| formula | symmetry | system | method | magnetic ions' share of the states at the poorer edge of that gap [%] |
|---|---|---|---|---|
| Ruddlesden-Popper Sr3Fe2O6 | - | - | PBEsol+DMFT at 600 K | 57 |
| LaBi3Ni4O12 | P1 | - | r2SCAN+DMFT at 600 K | 5 |
| Gd2Ru2O7 | Fd-3m | - | r2SCAN+DMFT at 600 K | 0.00 |
| SrCaCu(PO4)2 | Cm | double counting: following, bands: pbesol, kelvin: 600 | PBEsol+DMFT at 600 K | 44 |